Computed values

Task: estimate the r2SCAN meta-GGA result for a C dangling bond (backed by three Si, a C adatom over a second-layer C) with added NH2 near the interface of SiO2 on the polar faces of 4H-SiC (0.4 Å from interface 1 on the amorphous SiO₂ side, Si-face (0001) 4H-SiC/SiO₂ interface) (remark: one site in one model; the site was built around H, so may be tight; a lower structure may be missing; its depth differs with its charge; not checked against measurements).
Answer: EB vs. free NH₂ radical, positive if bound, constant charge 0 3.59 eV and binding energy (positive if bound) relative to a free NH2 radical (Fermi level at the CBM of 4H-SiC) 3.59 eV

Q: What does r2SCAN meta-GGA give for a Si dangling bond (backed by two Si and one O) with added NH2 near the interface of SiO2 on Si0.75Ge0.25(001) strained to Si (z = 0.8 Å into Si₀.₇₅Ge₀.₂₅, with z = 0 at interface 2) (remark: one site in one model; the site was built around H, so may be tight; a lower structure may be missing; its depth differs with its charge; not checked against measurements)?
A: The EB vs. free NH₂ radical, positive if bound, constant charge 0 is 3.15 eV, the NH₂ dissociation energy to the free NH₂ radical, Fermi level at the valence-band edge of Si₀.₇₅Ge₀.₂₅ is 3.09 eV, the energy to remove the bound NH₂ as a free radical, with EF at mid-gap of Si₀.₇₅Ge₀.₂₅ is 3.15 eV and the E_bind (> 0 for bound) with respect to free NH₂•, EF at CBM(Si₀.₇₅Ge₀.₂₅) is 3.15 eV.

Task: estimate the HSE06 hybrid DFT result for an As dangling bond (backed by two Ga and one Al) with added NH2 near the interface of Al2O3 on As-terminated GaAs(001) (1.0 Å into the GaAs from interface 2, the lower As-terminated (001) face of GaAs against Al2O3) (remark: one site in one model; the site was built around H, so may be tight; a lower structure may be missing; the passivant also bonds to other atoms; not checked against measurements).
Answer: NH₂ dissociation energy to the free NH₂ radical, Fermi level at the valence-band edge of GaAs 1.71 eV, energy to remove the bound NH₂ as a free radical, with EF at mid-gap of GaAs 2.33 eV and E_bind (> 0 for bound) with respect to free NH₂•, EF at CBM(GaAs) 2.63 eV